Simulation summary

We ran rev-vdW-DF2 on the reaction Ti(N(CH3)2)2(NH)* → Ti(HN(CH3)2)(N(CH3)2)N* on N/Ti-terminated TiN(100) (remark: this method missed its lab check) and found that its intrinsic activation energy of the surface step, from the adsorbed reactant is 1.80 eV.
We ran optB88-vdW//rev-vdW-DF2 on the surface step cyclo[CH(SiI3)CHCHCHCH]* → (Cp)* + SiI3* on the Si-terminated C54-TiSi2(111) surface (remark: the same calculation in rev-vdW-DF2 missed its lab check; a lower path, on which other bonds change too, may exist) and found that its intrinsic activation energy of the surface step, from the adsorbed reactant is 0.85 eV and its E_a,app (from the gas-phase reactant) is -0.27 eV.